Simulation summary

ordered ScGa$_{0.5}$Al$_{0.5}$O$_3$ in R3, No. 146 by DFT (PBEsol) => energy of mixing ΔE$_{mix}$ (reference states: Sc$_3$AlO$_6$ and Ga$_3$AlO$_6$, both in space group R3) 8.896 meV atom⁻¹